Simulation summary

When OsRu2V5 (#139) is calculated with r2SCAN+rVV10, the bulk modulus is 275 GPa.

We ran DFT-r2SCAN on BSb3Zr5 (#193) and found that its bulk modulus is 125 GPa.

We ran DFT-r2SCAN on MgO3Sn2 (#62) and found that its bulk modulus is 53 GPa.

When MnMoN2 (#194) is calculated with DFT-r2SCAN, the bulk modulus is 261 GPa.

We ran DFT-r2SCAN on La4PtTe3 (#65) and found that its bulk modulus is 55 GPa.

We ran DFT-r2SCAN on Tl2CuAsO4 (P21) and found that its bulk modulus is 23 GPa.

We ran DFT-r2SCAN on AuNb2Ta (#65) and found that its bulk modulus is 187 GPa.

We ran DFT-r2SCAN on Ga2GeNa2 (#63) and found that its bulk modulus is 33 GPa.

When Sb5Si3Zr4 (#115) is calculated with DFT-r2SCAN, the bulk modulus is 106 GPa.

We ran DFT-r2SCAN on Cd2CuInS4 (#121) and found that its bulk modulus is 66 GPa.

We ran DFT-r2SCAN on SrCdGe (Pnma) and found that its bulk modulus is 49 GPa.

When As4CdIn2Sn (#121) is calculated with r2SCAN+rVV10, the bulk modulus is 59 GPa.